CErFe2Ga2 (P4/mmm) / r2SCAN meta-GGA / bulk modulus K: 129 GPa
AlInK2Sn4 (Cc) / r2SCAN+rVV10 / bulk modulus K: 38 GPa
Ba12Hf6O36TiZr5 (Pmmm) / DFT (PBEsol) / bulk modulus K: 167 GPa
pyrite-type MgSe2 (Pa-3) / r2SCAN meta-GGA / bulk modulus K: 55 GPa